Calculated properties

1. copper diffusing through bulk aluminum: RPBE (remark: the same calculation in r2SCAN missed its lab check) energy barrier for migration of the pair formed by Cu on an Al site and an Al vacancy 0.51 eV